{"formula": "a-InGaZnO4 surface with an areal OH density of 6.9 × 10¹⁴ cm⁻²", "case": "reaction OH* + H2O2 → OOH* + H2O (surface group's replacement), 1.16 nm² cell", "xc": "r2SCAN+rVV10", "remark": "one patch of a glass that a learned potential made", "Ga-O distance at the transition state (a bond that the reaction forms) [Å]": 1.92, "H-O distance at the transition state (a bond that the reaction forms, shorter of two) [Å]": 1.02, "H-O distance at the transition state (a bond that the reaction forms, longer of two) [Å]": 1.45, "O-H distance at the transition state (a bond that the reaction breaks, shorter of two) [Å]": 1.09, "O-H distance at the transition state (a bond that the reaction breaks, longer of two) [Å]": 1.61, "Ga-O distance at the transition state (a bond that the reaction breaks) [Å]": 1.94}
{"formula": "α-cristobalite SiO2(101) surface with 4.9 single silanol groups/nm²", "case": "reaction O-GaEt2* + H2O2 → O-GaEt(OOH)* + C2H6 (co-reactant's ligand exchange; following O-H* + GaEt3 → O-GaEt2* + C2H6; the grafted Ga is bonded to one O and one OH of the surface), 1.63 nm² cell", "xc": "r2SCAN+rVV10", "Ga-O distance at the transition state (a bond that the reaction forms) [Å]": 2.08, "H-O distance at the transition state (a bond that the reaction forms) [Å]": 1.41, "H-C distance at the transition state (a bond that the reaction forms) [Å]": 1.38, "O-H distance at the transition state (a bond that the reaction breaks, shorter of two) [Å]": 1.06, "O-H distance at the transition state (a bond that the reaction breaks, longer of two) [Å]": 1.30, "Ga-C distance at the transition state (a bond that the reaction breaks) [Å]": 2.15}